rev-vdW-DF2 gives Si2H6* → 2 SiH3* on Si-terminated NbSi2(10-12) (remark: this method missed its lab check; it probably has a faster way to split; the saddle is mainly another motion than the bond's breaking) a transition-state energy relative to the adsorbed reactant of 0.22 eV and a TS energy vs. gas-phase reactant of -0.75 eV.
HSE06 predicts that elemental gallium-I (structure optimized with r2SCAN, axes chosen so that b > c > a) has a ρ₀λ product along a (constant mean free path approximation) of 10.3 ×10⁻¹⁶ Ω m², a (ρ₀λ)_b, constant mean free path of 68.0 ×10⁻¹⁶ Ω m², a c-axis ρ₀λ figure of merit in the constant-mean-free-path approximation of 23.9 ×10⁻¹⁶ Ω m² and a ρλ product (constant mean free path, from the direction-averaged conductivity) of 19.5 ×10⁻¹⁶ Ω m².
r2SCAN+rVV10 gives one CH4 molecule in amorphous SiO2 (OH/Si = 1/6, modeled as Si36O75H6) (at one cell's bottleneck, in a ring of 10 Si and 10 O atoms, centred 0.72 Å from the nearest atom of the undisturbed glass, closest contact H to H 1.77 Å, at the transition state) (remark: the glass is a bond-switching model) a highest harmonic frequency of the guest (host atoms fixed) of 3240 cm-1, a 2nd highest harmonic vibrational wavenumber of the guest in the rigid glass of 3230 cm-1, a 3rd highest harmonic frequency from the guest-only partial Hessian of 3190 cm-1, a harmonic wavenumber ν̃ of the 4th highest guest mode in a rigid glass matrix of 3070 cm-1, a harmonic wavenumber ν̃ of the 5th highest guest mode in a rigid glass matrix of 1610 cm-1 and a harmonic wavenumber ν̃ of the 6th highest guest mode in a rigid glass matrix of 1560 cm-1.
ωB97M-V//ωB97X-D3(BJ) predicts that loss of neutral AsH3 from HfCl4(AsH3)⁻ to form HfCl4⁻ in the gas phase (remark: not checked against measurements) has a dissociation energy at 0 K of 0.19 eV.
r²SCAN predicts that an O atom (bonded to 2 In and 2 Zn; 3.13 Å from the defect) at interstitial H (charge -1; as a hydroxyl; nearest metals Zn at 2.5 Å, Zn at 2.5 Å, Zn at 2.6 Å, In at 2.6 Å and In at 2.6 Å) in amorphous oxide of In and Zn in the atomic ratio 1:1 (remark: such values missed their lab check; a learned potential made the glass; metals trap two of the electrons, and in HSE06 such forms are almost never as stable as charge +1) has an oxygen-17 quadrupolar coupling C_Q of -2.71 MHz and a quadrupolar asymmetry parameter ηQ of 0.76.
scalar-relativistic Hartree-Fock gives the isolated neutral C–Cs diatomic system (lowest state found, E(AB) − E(A) − E(B)) (remark: not checked against measurements) an interaction potential at an internuclear distance of 0.15 Å of 10733.4 eV, an interaction potential at an internuclear distance of 0.2 Å of 6203.7 eV, an interaction potential at an internuclear distance of 0.25 Å of 3843.4 eV, an interaction potential at an internuclear distance of 0.3 Å of 2537.4 eV, an interaction potential at an internuclear distance of 0.35 Å of 1773.2 eV and an interaction potential at an internuclear distance of 0.4 Å of 1289.8 eV.
a collision-limit estimate on ωB97M(2)//PBE0-D3(BJ) predicts that the gas-phase reaction [LuBr3]2 → 2 LuBr3 (remark: not checked against measurements) has a log10(k∞,max/s⁻¹) at 200 °C of -5.5, a log10(k∞,max/s⁻¹) at 300 °C of -1.2 and a log10(k∞,max/s⁻¹) at 400 °C of 1.8.
DD-RSH-CAM gives As on Y's site in cubic Y2O3 (Ia-3) (on the 8a site with 6 O neighbours at a mean 2.28 Å) (remark: the host's gap may be too wide) a charge-state transition level (2+/0) referenced to the VBM of 3.48 eV, a charge-state transition level (2+/0) under the CBM of 3.60 eV, a charge-state transition level (0/2−) referenced to the VBM of 5.59 eV and a charge-state transition level (0/2−) under the CBM of 1.49 eV.